DFT results

| formula | space group | case | functional | result |
|---|---|---|---|---|
| ordered Hf0.5Zr0.5WC | P3m1 | m/n superlattice, m = 1, n = 1 | PET-MAD-S 1.6 (machine-learned potential) | elastic modulus C44 44.84 GPa |
| Be2YNbGe2 | P-3m1 | - | PET-OMAD-S (machine-learned potential) | elastic modulus C44 113.3 GPa; highest phonon frequency at q = 0 for the cell used in the calculation 614.0 cm⁻¹ |